Within HSE06-D3//r²SCAN+rVV10, NiCp2 adsorbed on amorphous SiO2 with 4.1 OH per nm² (coverage 0.69 per nm², intact) (remark: the same calculation in r2SCAN+rVV10 missed its lab check; one small patch, and a learned potential made the glass; the surface is metastable, as it has a lower form) is found to have an adsorption energy (negative if bound) of -0.94 eV.